First-principles data

## hexagonal Ru [P6₃/mmc, no. 194], (0001) cleavage through a layer of substitutional Ta on Ru sites, tantalum sheet concentration 3.95/nm², equivalent to 1 in every 4 primitive planar cells, neutral supercell, split at an interlayer distance of 2.13 Å
r2SCAN meta-GGA results
remark: not checked against measurements
change in rigid work of separation per Ta atom relative to the pure crystal: -0.03 eV
ideal cleavage strength (rigid separation): 39.1 GPa
relative change in cohesive strength (peak traction) vs. the pure crystal: -1.4 %